Calculated properties

Compound & Theory & Result \\
\hline
Fm-3m Au(110) on P3121 AlPO4(10-10), fit 2 & r²SCAN+rVV10 & shortest distance across 2.37 Å \\
P6$_3$22 Ni$_3$N (11$\bar{2}$1)/I$\bar{4}$2d CuBSe$_2$ (101) & r²SCAN+rVV10 & shortest distance across 2.29 Å; interface dipole 0.562 eV \\
P4/mmm MnGa(110) on P-3m1 Sm2O2S(01-11) & r²SCAN+rVV10 & shortest distance across 2.01 Å \\
Cmcm NbB(010) on I4/mmm Ba2ZrO4(001), fit 2 & r²SCAN+rVV10 & shortest distance across 2.07 Å; interface dipole 3.28 eV \\
I4/mmm SrGa$_4$ (112)/Pnnm RuSb$_2$ (010) & r²SCAN+rVV10 & shortest distance across 2.53 Å; interface dipole -0.893 eV \\
P6$_3$/mcm Nb$_5$N$_6$ (10$\bar{1}$0)/P4$_1$2$_1$2 SiO$_2$ (100), fit 3 & r²SCAN+rVV10 & shortest distance across 1.72 Å \\
I4/mmm Y$_2$BiO$_2$ (101)/Pnma Ca$_2$Ge (001), fit 2 & r²SCAN+rVV10 & shortest distance across 2.29 Å; interface dipole 0.719 eV \\
Fm$\bar{3}$m Co$_2$MnGe (100)/P4/nmm PbClF (001) & r²SCAN+rVV10 & shortest distance across 2.44 Å; interface dipole -0.440 eV \\
P4/nmm LaOBr (001)/Fd$\bar{3}$m CoCr$_2$O$_4$ (100) & r²SCAN+rVV10 & shortest distance across 2.42 Å; interface dipole 0.0234 eV \\
Fm-3m Pb(100) on Pca21 HfO2(100) & r²SCAN+rVV10 & shortest distance across 2.92 Å; interface dipole -0.642 eV \\
Pnnm Pd$_2$B (110)/Pnma BaH$_2$ (001) & r²SCAN+rVV10 & shortest distance across 1.76 Å; interface dipole 2.51 eV \\
Pm$\bar{3}$m ZrIr$_3$ (111)/P6$_3$/mmc MoS$_2$ (0001) & r²SCAN+rVV10 & shortest distance across 2.32 Å; interface dipole 0.0738 eV \\
P6$_3$/mmc Pt$_2$Si$_3$ (10$\bar{1}$0)/P4/nmm SrHBr (001) & r²SCAN+rVV10 & shortest distance across 2.58 Å; interface dipole 0.575 eV \\
P$\bar{3}$m1 PtSe$_2$ (0001)/P2$_1$/c LaVO$_4$ (001) & r²SCAN+rVV10 & shortest distance across 2.86 Å; interface dipole -0.0480 eV \\
Fd$\bar{3}$m ZrMo$_2$ (110)/F$\bar{4}$3m CdSe (110) & r²SCAN+rVV10 & shortest distance across 2.61 Å; interface dipole -0.465 eV \\
R$\bar{3}$m PdCoO$_2$ (01$\bar{1}$2)/Pnma PbBi$_2$S$_4$ (001) & r²SCAN+rVV10 & shortest distance across 2.23 Å; interface dipole 0.276 eV \\